DFT results

r2SCAN+U gives Cu2CoO4 [Fd-3m] a heat of formation of -0.92 eV atom⁻¹.
DFT (r2SCAN) predicts that rhombohedral MgTeF₆ [R3̄] has a heat of formation of -2.73 eV atom⁻¹.
LAK gives pseudocubic Si₃P₄ [P4̄3m] a heat of formation of -0.12 eV atom⁻¹.
r2SCAN+U predicts that orthorhombic FeIrO₄ [Cmmm] has a heat of formation of -1.26 eV atom⁻¹.
DFT (r2SCAN) predicts that cubic Sc₃Ir₄Zn [Im3̄m] has a heat of formation of -0.90 eV atom⁻¹.
DFT (r2SCAN) gives TiFeSb [F-43m] a heat of formation of -0.35 eV atom⁻¹.
DFT (r2SCAN) gives hexagonal sodium bromide (NaBr) [P6₃/mmc] a heat of formation of -1.75 eV atom⁻¹. In the lab, NaBr (cubic, Fm-3m) shows a formation enthalpy of -361 kJ/mol (298 K).
DFT (r2SCAN) predicts that trigonal Sr₃Ni₂H₉ [P3̄m1] has a heat of formation of -0.51 eV atom⁻¹.
DFT (r2SCAN) predicts that W7Cr [Im-3m] has a heat of formation of 0.08 eV atom⁻¹.
DFT (r2SCAN) gives hexagonal pentatitanium trisilicide a heat of formation of -0.80 eV atom⁻¹. In the lab, Ti5Si3 (P63/mcm) shows a formation enthalpy of -580 kJ/mol (298 K).
r2SCAN+U predicts that triclinic AgCrO₄ [P1̄] has a heat of formation of -1.14 eV atom⁻¹.
DFT (r2SCAN) predicts that monoclinic Mn₃Pd₇ [C2/m] has a heat of formation of -0.41 eV atom⁻¹.
HSE06+D3 predicts that triclinic C₁₄H₁₂N₄S₂F₂ [P1̄] has a heat of formation of -0.13 eV atom⁻¹.
DFT (r2SCAN) predicts that trigonal MoAlGe [P3₂12] has a heat of formation of -0.27 eV atom⁻¹.
DFT (r2SCAN) predicts that UNbC2 [R-3m] has a heat of formation of -0.55 eV atom⁻¹.
DFT-PBEsol gives B20 chromium monogermanide [P2₁3] a heat of formation of -0.05 eV atom⁻¹.